Simulation summary

Calculations on rock salt sodium bromide [Fm-3m] (strained +1.12% in shear between [110] and [001]) with TM yield an E_strained − E_unstrained of 0.164 meV per atom and a shear stress of 0.187 GPa.

Calculations on W3Mo5 [C2] (in the unit cell of Ta3Mo5) with DFT-r2SCAN yield a density of states within about 0.2 eV of the Fermi energy of 0.506 states/eV per atom.